First-principles data

Co2Al3RuCu2 (space group I4mm) by GGA-PBEsol (remark: doubtful: it relaxed to a cell whose proportions differ from the given one's by over 8%) => net magnetization 0.26 Bohr magnetons per atom
Lu2RuNi3 (space group R-3m) by GGA-PBEsol => minimum optical phonon frequency ω_min at the Γ point (imaginary modes negative) 100.0 cm⁻¹
PdBa (space group P63/mmc, #194) by optB86b-vdW (remark: doubtful: it includes the strain energy of another functional's geometry) => E_f -0.57 eV per atom
Mg2HgZn5S8 (space group P3m1) by GGA-PBEsol => electron effective mass m* 0.19 m₀
Au3Pd (space group Pmm2, #25) by r²SCAN => direction-averaged Drude plasma frequency 6.785 eV, ρ_0λ averaged over transport directions 10.61 10⁻¹⁶ Ω m²
Ca2AsI (space group R-3m, #166) by HSEsol => computed bandgap 2.09 eV
CuV2Si (space group P4/mmm, #123), using the V2CuAl cell parameters by HISS => DOS near E_F (about ±0.2 eV) 0.246 states/eV per atom
Cu3V (space group I4/mmm, #139), using the VNi3 cell parameters by HSE => net magnetization 0.61 Bohr magnetons per atom
KNa2CaH5 (space group Immm) by r²SCAN => minimum optical phonon frequency ω_min at the Γ point (imaginary modes negative) -123.8 cm⁻¹, one-third of the trace of the high-frequency dielectric tensor 2.814, long-wavelength index of refraction (isotropic average) 1.678
Pb2CrSbO6 (space group C2/m) by GGA-PBEsol (remark: without LO-TO splitting) => highest phonon wavenumber at q = 0 (without LO–TO splitting) 684 cm⁻¹
Au2VNb (space group P4/mmm, #123), (110) plane strained biaxially by +1.5%, remaining dimensions unchanged by HSE (remark: without LO-TO splitting) => highest phonon wavenumber at q = 0 (without LO–TO splitting) 185 cm⁻¹
CoCaLiH6 (space group F-43m, #216) by RPA@r2SCAN => E_f -0.40 eV per atom
SnHfSi2O7 (space group C2) by GGA-PBEsol => electron effective mass m* 1.16 m₀
ordered Cd0.5Zn0.5Al2O4 (space group R3m, #160) by LDA (remark: doubtful: it includes the strain energy of another functional's geometry) => E_f -2.77 eV per atom
ordered ZnIn1.5Ga0.5O4 (space group R-3m, #166) by r²SCAN => minimum optical phonon frequency ω_min at the Γ point (imaginary modes negative) 81.56 cm⁻¹, average lattice thermal conductivity at room temperature 14.14 W m-1 K-1, phonon thermal conductivity κ_ph in the plane normal to c at room temperature 13.85 W m-1 K-1, c-axis lattice thermal conductivity at room temperature 14.71 W m-1 K-1, directionally averaged lattice thermal conductivity at room temperature without isotope scattering 14.25 W m-1 K-1
SiO2 (space group P6322), +1.12% shear strain between [11-20] and [1-100] by WC => elastic strain energy -1.897 meV atom⁻¹, stress in shear 0.539 GPa
ordered K2Se0.5Te0.5 (space group R-3m, #166) by mBEEF => electron effective mass m* 0.36 m₀
BeCs4Sb2 (space group R-3m, #166) by GGA-PBEsol => elastic modulus C13 5.35 GPa, elastic modulus C33 28.98 GPa, elastic modulus C44 3.64 GPa, ν (Hill average) 0.317, longitudinal acoustic velocity (polycrystalline average) 2.180 km s⁻¹, speed of sound (shear waves, polycrystal) 1.128 km s⁻¹
AlGa3P3N (space group R3m, #160) by HSE (remark: doubtful: it includes the strain energy of another functional's geometry) => E_f -0.45 eV per atom
Au2InSb (space group Pm, #6), -0.75% strain applied along the [010] axis by r²SCAN => minimum optical phonon frequency ω_min at the Γ point (imaginary modes negative) 30.50 cm⁻¹
HgZnSe2 (space group Pmn21) by mBJ => electron effective mass m* 0.12 m₀
ZnCdSn2P2As2 (space group C2), +2% uniaxial strain along [001] by GGA-PBEsol => elastic strain energy 1.679 meV atom⁻¹, axial stress under uniaxial loading (tensile positive) 1.098 GPa
4H-ZnS, -2.4% strain applied along the [11-20] axis by GGA-PBEsol => elastic strain energy 3.381 meV atom⁻¹, axial stress under uniaxial loading (tensile positive) -2.358 GPa
AgRh2Zr (space group P4/mmm, #123) by TM => DOS near E_F (about ±0.2 eV) 0.902 states/eV per atom, avg. Fermi velocity v_F 2.930 10⁵ m/s